Simulation summary

α-cristobalite SiO2(101) slab bearing 4.9 single silanols (≡Si-OH) per square nanometer of surface, band of the rock of CH3 bonded to Si (mixed with the antisymmetric Si-C stretch of CH3 bonded to Si; the 3rd highest in wavenumber of 3 such; 2 modes per cell) at the reacting site before the step O-SiMe3* + ZrCl4 → O-ZrCl3* + SiMe3Cl (earlier: SiMe3(NMe2) binds at O-H and loses NMe2 as HNMe2), cell area 1.6 nm² by r2SCAN+rVV10 (remark: such values missed their lab check in r2SCAN+rVV10; less sure, as it couples to atoms that were held) => ω_harm (intensity-weighted mean) 666 1/cm, harmonic wavenumber with deuterium substituted for hydrogen 502 1/cm